First-principles data

At the HSE06 on r2SCAN+rVV10 geometries level, the 16-formula-unit anatase TiO2 cell containing 1 substitutional Y_Ti and 1 interstitial Li_i (lowest-energy configuration found, zero stress, space group P1) (remark: not checked against measurements) shows a calculated band-gap energy of 3.59 eV.